1. K2CaCuBr5 in Cmc2_1: r²SCAN+rVV10 shifted to the HSE06 gap E_onset (direct absorption, α = 1/μm) 3.91 eV, calculated absorption edge offset above E_g 0.08 eV, E_onset (direct absorption, α = 10/μm) 5.38 eV, direct contribution to the absorption coefficient at 589 nm 0.00 per μm, η_max of an ideal 0.5 μm thick solar cell (direct transitions only) 0.1 %
2. NaRaCuF6 in P312: r²SCAN shifted to the HSE06 gap E_onset (direct absorption, α = 1/μm) 4.22 eV, calculated absorption edge offset above E_g 0.00 eV, E_onset (direct absorption, α = 10/μm) 4.29 eV, direct contribution to the absorption coefficient at 589 nm 0.00 per μm, η_max of an ideal 0.5 μm thick solar cell (direct transitions only) 0.0 %